{"formula": "Pd₂RaBaO₆", "sg": "P3m1", "xc": "DFT-PBEsol", "remark": "without LO-TO splitting", "highest zone-center phonon [cm-1]": 597}